Computed values

Within HISS, V_O near the a-Al2O3/a-In3GaZn2O8 interface (at a depth of 0.4 Å in amorphous In3GaZn2O8 from interface 1) (remark: one site in one model; a metastable level in HSE06; the glass itself may hold the carrier; the same calculation in HSE06 missed its lab check) is found to have a thermodynamic transition level ε(+1/0) relative to the valence band maximum of amorphous In3GaZn2O8 of 2.55 eV.

substitutional Al on an In site with added H near the amorphous HfO2/amorphous In3GaZn2O8 interface (at a depth of 3.3 Å in amorphous In3GaZn2O8 from interface 1) was studied in TASK (remark: one site in one model; one charge is only metastable; the glass itself may hold the carrier; includes a wider rearrangement of the stack; its depth differs with its charge; the same calculation in HSE06 missed its lab check), where its thermodynamic transition level ε(+3/+1) relative to the valence band maximum of amorphous In3GaZn2O8 equals -0.53 eV.